## barium bismuth oxyborate (BaBiBO4) (C2/m), neutral point defect V_Bi, calculated in a cell of 42 atoms
DSH results
calculated gap between filled and empty levels: 3.263 eV
net spin moment of the cell: 1 μB
largest spin moment on one atom: 0.565 μB

## ZrMoCN (P3)
revTPSS results
density of states within about 0.4 eV of the Fermi level: 0.462 states/eV per atom

## rock-salt magnesium selenide (Fm-3m), point defect Re_Mg, 1 out of 16
DFT (PBEsol) results
substitution energy: 5.43 eV

## KCr3S5 (C2/m), neutral point defect V_Cr (site 4 of 4), relative to the pure elements, supercell of 36 atoms
HSE06 hybrid DFT results
remark: not the ground state; doubtful: it includes the strain energy of another functional's geometry
formation energy: 5.62 eV

## ZrW2MoN2 (P4mm), (1 1 0) surface, d_slab = 6.4 Å
optPBE-vdW results
work function: 4.07 eV

## Sn5S6Se4 (P-3m1), neutral Se vacancy (site 2 of 2), 45-atom cell, from the pure elements
HSE06+D3(BJ) results
remark: doubtful: it includes the strain energy of another functional's geometry
formation energy: 1.69 eV

## MoPt2Ge3 (Pmc21)
DFT (PBEsol) results
volume: 15.7 Å³ per atom

## WMo3S2Se6 (Pm), vanadium atom occupying a Mo lattice site (site 2 of 3), 1 out of 6
M06-SX results
calculated gap between filled and empty levels: 0.000 eV